According to r2SCAN, monoclinic FeAsSe (P2$_{1}$/c) (at T = 600 K) has a κ$_{ph}$ ∥ a of 12 W/(m K), a lattice thermal conductivity along [010] of 12 W/(m K) and a c-axis phonon thermal conductivity k$_{ph}$ of 12 W/(m K).

At the r2SCAN+rVV10 level, orthorhombic SrIn$_{2}$S$_{4}$ (strontium thioindate) (Cccm) (at T = 600 K) shows a κ$_{ph}$ ∥ a of 2.0 W/(m K), a lattice thermal conductivity along [010] of 1.0 W/(m K) and a c-axis phonon thermal conductivity k$_{ph}$ of 1.1 W/(m K).

According to r2SCAN+rVV10, monoclinic MnCr$_{2}$Se$_{6}$ (C2/m) (at T = 300 K) (remark: metallic, and in good metals electrons carry most of the heat; the lattice part leaves out scattering by electrons, so may be too high) has a phonon thermal conductivity (κ$_{ph}$) of 6.6 W/(m K), a lattice thermal conductivity κ$_{l}$ in the absence of isotopic disorder of 6.7 W/(m K), a κ$_{L}$ at 100 nm grain size of 4.4 W/(m K), a lattice contribution to the thermal diffusivity of 3.4 mm²/s, a constant-volume heat capacity of 1.91 MJ/(m³ K) and a mode-heat-capacity-weighted average anharmonic linewidth as a percentage of frequency of 1.0.

According to r2SCAN, monoclinic Ca$_{2}$FeN$_{2}$ (C2/m) (at T = 600 K) has a phonon thermal conductivity (κ$_{ph}$) of 4.7 W/(m K), a lattice thermal conductivity κ$_{l}$ in the absence of isotopic disorder of 4.8 W/(m K), a κ$_{L}$ at 100 nm grain size of 3.6 W/(m K), a lattice contribution to the thermal diffusivity of 1.9 mm²/s, a constant-volume heat capacity of 2.51 MJ/(m³ K) and a mode-heat-capacity-weighted average anharmonic linewidth as a percentage of frequency of 3.4.